DFT results

With r2SCAN meta-GGA, we obtain for Hf$_{7}$Ti$_{2}$Hg$_{6}$ (P$\bar{3}$c1, no. 165) (remark: the magnetic order is undecided) a largest atomic moment of 0.43 μB, a magnetisation of 0.00 T, a size of the spin polarisation at Fermi level of 0.00 % and a lead of parallel spins over the best other order of -2 meV per magnetic atom. With r2SCAN meta-GGA, we obtain for NiTi$_{2}$Mo$_{14}$S$_{31}$ (P1, no. 1) (remark: the magnetic order is undecided) a largest atomic moment of 0.46 μB, a magnetisation of 0.00 T, a size of the spin polarisation at Fermi level of 45 % and a lead of parallel spins over the best other order of 0.0 meV per magnetic atom. With r2SCAN+U, we obtain for MnW$_{3}$O$_{12}$ (P$\bar{1}$, no. 2) a largest atomic moment of 2.45 μB, a magnetisation of 0.00 T and a lead of parallel spins over the best other order of -5 meV per magnetic atom. With r2SCAN meta-GGA, we obtain for NbVN$_{3}$ (Cmcm, no. 63) (remark: the magnetic order is undecided) a largest atomic moment of 0.45 μB, a magnetisation of 0.00 T, a size of the spin polarisation at Fermi level of 0.00 % and a lead of parallel spins over the best other order of -2 meV per magnetic atom.